First-principles data

| formula | symmetry | method | heat of formation [eV per atom] |
|---|---|---|---|
| BaSc2F8 | C2/m | r2SCAN | -4.25 |
| Ba4Mn3HfO12 | R-3m | r²SCAN+U | -2.86 |
| BaCuF$_{8}$Sr$_{2}$ | P$\bar{1}$ | r2SCAN | -3.57 |
| InGaCl4 | Pnma | r²SCAN+rVV10 | -1.31 |
| AlNNd$_{2}$O$_{3}$ | I4mm | r2SCAN | -3.03 |
| holmium orthoarsenate | I4$_{1}$/amd | r2SCAN | -2.65 |
| Al$_{2}$Cu$_{2}$Se$_{3}$Te | C2 | r2SCAN | -0.66 |
| Sr2LaCu2GaO7 | Ima2 | r2SCAN | -2.34 |